Crystal	Case	Theory	Remark	Aluminum partial atomic charge (IAO scheme, ground state) [e]
Al₂O₃ on (0001) 4H-SiC	Al atom (bonded to 5 O at 1.86 to 2.02 Å; 2.9 Å from the defect's centre; 4.3 Å into the amorphous Al2O3 from the interface at the C face (000-1) of 4H-SiC) at an O vacancy (charge +2; 5.3 Å into the amorphous Al2O3 from the interface at the C face (000-1) of 4H-SiC) in a stack	HSE06 hybrid DFT	one small model of the interface; includes a wider rearrangement of the stack	1.33